DFT results

Crystal, Space group, Theory, Magnetic moment [μB per atom]
tetragonal Au₈Cr, No. 139, DFT (PBEsol), 0.48